Simulation summary

formula	space group	case	method	remark	result
Na₂WO₄	C2/c, #15	-	PBE0	-	magnetization M 0.00 Bohr magnetons per atom
CsRh2Cd4	P4/mmm	-	r2SCAN	-	r.m.s. velocity on the Fermi surface 5.22 10⁵ m/s; middle plasma frequency divided by the lowest 1.7
LuTeCl	P21/m	-	PBE, of the electrons alone	-	optical refractive index 2.103; linear birefringence 0.614
KAsF₆	P3m1, #156	-	r2SCAN, of the electrons alone, at long wavelengths	-	linear birefringence 0.001; optical refractive index 1.360
ZrSnTe	P4/nmm	-	r2SCAN	-	bulk resistivity at room temperature 37.7 μΩ cm
BeWN2	R3m	-	B3LYP	-	V/N 9.0 Å³/atom
SrCd(SeCN)₄	P-1, #2	-	r2SCAN	without LO-TO splitting	ω_max(Γ) 2158 1/cm
K₄ZnAs₂	R-3m, #166	-	r2SCAN	-	ω_max(Γ) without LO-TO splitting 330 1/cm; position of the strongest Raman peak 74 1/cm; dS/dΩ of the strongest Raman line with ω > 50 cm⁻¹ 435.4 10⁻⁹ per cm and steradian; differential Raman cross-section per unit volume summed over all non-LO lines above 50 cm⁻¹ 786.8 10⁻⁹ per cm and steradian; fraction of the total integrated Raman intensity in the strongest peak 55 %
Tl₂GeSe₃	P-1, #2	-	r2SCAN+rVV10	-	formation energy per atom -0.43 eV atom⁻¹
LiW2N4H3	R3m	-	DD-r2SCANH with spin-orbit coupling	-	computed VBM–CBM gap 1.46 eV
CaZn2Al2	I4/mmm	wavelength: 633, thickness: 10	PBEsol, for the best-conducting or the mean polarisation	above a zero of ε1 at 1.33 eV that is too damped to count	lowest plasmon energy (best-conducting or mean polarization) 12.66 eV
BaRhInSn2	I4mm	-	r2SCAN	-	mass density 7.36 g cm⁻³; energy above the convex hull of competing phases 32 meV atom⁻¹; cohesive energy Ec 3.89 eV atom⁻¹; Fermi-level density of states 0.60 per eV per atom